Crystal  System  Functional  Remark  Result
α-cristobalite SiO2(101) with single silanols (one OH per surface Si) at 4.9 per nm²  reaction O-Co(C5H5)* + MeOH → O-Co(OMe)* + CpH (co-reactant's ligand exchange; following O-H* + CoCp2 → O-Co(C5H5)* + CpH; the grafted Co is bonded to one O and one OH of the surface), 1.63 nm² surface cell  HSE06-D3(BJ)//r²SCAN+rVV10  r2SCAN+rVV10 missed its lab check on barriers; a spin crossing wasn't calculated; its electronic state is in doubt; the reference surface isn't in its lowest form; the reference surface relaxed to a lower form  activation energy with respect to the adsorbed reactant 0.69 eV; overall energy barrier including desorption (largest rise from any state to a later one) 1.03 eV
Si(100)-(2×1):Cl with one Cl per dimer atom  etch step (*Si)2(*SiCl)SiCl + CF3(g) → (*Si)2SiCl(CF3) + *SiCl• (CF3• breaking the Si-Si dimer bond), 1.18 nm² surface cell  HSE06-D3(BJ)//r²SCAN+rVV10 with a ωB97M-V cluster correction  r2SCAN+rVV10 missed its lab check on barriers; a lower path may exist; semilocal DFT tends to lower or remove radicals' barriers  reaction barrier measured from the adsorbed initial state 0.93 eV; E_TS (relative to separated reactants) 0.78 eV; reverse barrier height 1.14 eV; overall barrier height (largest energy of any state relative to any preceding state) 0.93 eV
H-terminated Ge(111) (one H per surface Ge atom)  etch step (*Ge)GeCl3 + HF(g) + H2O(g) → *GeH + GeCl3F(g) + H2O(g) (HF breaking the last Ge-Ge back bond, with H2O as the proton's relay), 1.25 nm² surface cell  RPBE//r²SCAN+rVV10  r2SCAN+rVV10 missed its lab check on barriers  reaction barrier measured from the adsorbed initial state 2.55 eV; E_TS (relative to separated reactants) 2.27 eV; E_a,rev (from adsorbed products) 2.04 eV
β-Si3N4(0001) with 6.0 surface NH2 and 6.0 surface NH species per square nanometre  reaction N-H* + HfCl4 → N-HfCl3* + HCl (first ligand exchange), 1.50 nm² surface cell  HSE06-D3(BJ)//r²SCAN+rVV10  r2SCAN+rVV10 missed its lab check on barriers; a higher saddle may lie on the way; a lower path may exist  activation energy with respect to the adsorbed reactant 0.89 eV